Simulation summary

Formula  Symmetry  Case  experimental value  Functional  Remark  Result
Y4O  Pm-3m  -  -  HSE06 hybrid DFT  doubtful  D(E) averaged from about 0.2 eV below to about 0.2 eV above EF 1.085 states/eV per atom
Ga2NP  P-4m2  -  -  r2SCAN meta-GGA  -  lowest zone-center optical phonon frequency (negative if imaginary) 92.65 cm⁻¹
BaLa2ZnSe5  I4/mcm  -  -  r2SCAN meta-GGA  -  harmonic mean of the directional hole effective masses 0.610 mₑ
Cs2BaMnBr6  P-3m1  keeping the Cs2SrMnBr6 lattice  -  r2SCAN meta-GGA  without LO-TO splitting  highest-frequency Γ mode without LO–TO splitting 193 cm⁻¹
Cu3Al  I4/mmm  -  Cu3Al (phase not stated): formation enthalpy = -16.8 kcal/mol (298 K)  DFT-LDA  -  enthalpy of formation -0.21 eV atom⁻¹
KGaAsH  P3m1  -  -  DFT (PBEsol)  -  compression modulus 34 GPa
Cs2LiInI4  P2/m  -  -  r2SCAN meta-GGA  -  electron effective mass m* 0.57 mₑ
LaAg2InO4  P-3m1  -  -  PET-OMAD-S+D3(BJ) (machine-learned potential)  without LO-TO splitting  highest-frequency Γ mode without LO–TO splitting 653 cm⁻¹
Ta2ZrCN2  P3m1  -  -  TPSS  doubtful: it includes the strain energy of another functional's geometry  enthalpy of formation -1.09 eV atom⁻¹
Mg2ZrTi3O10  Cm  -  -  DFT (PBEsol)  -  direction-averaged optical dielectric constant 4.822; zero-frequency electronic refractive index (directional average) 2.196
CuNiGaAl  P4mm  -  -  r2SCAN meta-GGA  -  enthalpy of formation -0.33 eV atom⁻¹
BaLaAgS3  Cmcm  -  -  DFT-LDA  doubtful: it includes the strain energy of another functional's geometry  enthalpy of formation -1.79 eV atom⁻¹